Computed values

We ran r2SCAN+rVV10//rev-vdW-DF2 on adsorbed Al(CH3)2 on Al3Sc(111) (mixed Al/Sc termination, Cl precoverage 8.6 nm⁻²) (1.16 nm² cell) (remark: the same calculation in rev-vdW-DF2 missed its lab check on clean surfaces; the layer rearranges into a higher form than its reference, and a lower one may exist) and found that its formation energy (against Al(s), CH4(g) and H2(g)) is 0.60 eV.
We ran rev-vdW-DF2 on adsorbed OH on Mo(321) with preadsorbed (CH3)3CN at 3.0 per nm² (1.67 nm² cell) (remark: this method missed its lab check on clean surfaces; the layer has a lower arrangement that the search missed; the search may have missed a lower arrangement of the layer) and found that its formation energy (against H2O(g) and H2(g)) is -1.64 eV.
When interstitial O near the interface of SiO2 on Si0.75Ge0.25(001) strained to Si (2.4 Å into the amorphous SiO2 from interface 1, bonded to 2 Si at charge 0, bonded to 2 Si at charge -2, Fermi level at the VBM of Si0.75Ge0.25, against O2 molecules) is calculated with HISS (remark: one site in one model; its depth differs with its charge; not checked against measurements), the formation energy (charge -2) is 2.60 eV.
When ring fragment cyclo[C(CH3)(Si)CHCHCHCH] on Si-terminated ZrSi2(021), axes c < a < b is calculated with optB88-vdW//rev-vdW-DF2 (remark: the same calculation in rev-vdW-DF2 missed its lab check), the formation energy (against CH4(g), SiH4(g) and H2(g)) is 5.34 eV.
We ran r2SCAN+rVV10//rev-vdW-DF2 on adsorbed CH2OH on Ir(111) with preadsorbed PF3 at 2.9 per nm² (1.03 nm² cell) (remark: the same calculation in rev-vdW-DF2 missed its lab check on clean surfaces) and found that its formation energy (against CH4(g), H2O(g) and H2(g)) is 0.67 eV and its change in adsorption energy from the clean surface (positive if weaker) is -0.01 eV.
When interstitial H near the Al2O3–GaAs(001) interface (As-terminated GaAs) (4.4 Å into the amorphous Al2O3 from interface 1, the upper As-terminated (001) face of GaAs against Al2O3, bonded to 1 O at charge +1, bonded to 1 Al at charge -1, Fermi level at the VBM of GaAs, against H2 molecules) is calculated with hybrid DFT (HSE06) (remark: one site in one model; not checked against measurements), the formation energy (charge +1) is 0.27 eV.
When adsorbed CH3CHCHC on θ-CuAl2(101) with mixed Al/Cu termination is calculated with RPBE//rev-vdW-DF2 (remark: the same calculation in rev-vdW-DF2 missed its lab check), the formation energy (against CH4(g) and H2(g)) is 5.48 eV.
When oxygen interstitial near the heterointerface of an amorphous HfO2 film on amorphous Al2O3 (1.8 Å into the amorphous HfO2 from interface 1, bonded to 2 Al + 1 O at charge +2, bonded to 4 Al at charge -2, Fermi level at the VBM of amorphous HfO2, against O2 molecules) is calculated with DFT (r2SCAN) (remark: one site in one model; not converged with the cell's size; its depth differs with its charge; not checked against measurements), the formation energy (charge -1) is 1.94 eV and the formation energy (charge -2) is 2.60 eV.